We ran HSE06 ΔSCF on r²SCAN+rVV10 geometries on a surface Al atom (bonded to 3 O, and to Cl of the adsorbate; 0.5 Å below the adsorbate-free surface's top heavy atom) beside intact adsorbed AlCl3 on bare amorphous Al2O3 (coverage 0.90 per nm²) (remark: its lab check passed, but had no case like this; one small patch, and a learned potential made the glass; partly dissociated, with a bond stretched by over 18%; a bond of the surface opens) and found that its Al 2p3/2 chemical shift referenced to the substrate's own Al 2p3/2 line is 0.79 eV.

We ran PBEsol ΔSCF on r²SCAN+rVV10 geometries on an Al atom (in C2H6Al; bonded to 2 C, and to 3 Ir of the surface) of the adsorbed product of the step AlHMe2 → AlMe2* + H* on bare Ir(111) (coverage 0.98 per nm²) (remark: not checked against measurements; the product may have lower forms) and found that its core-level Al 2p3/2 binding-energy shift (relative to Al bonded to H and 2 C in gaseous AlHMe2, after adding the adsorbate-free surface's work function) is -1.55 eV.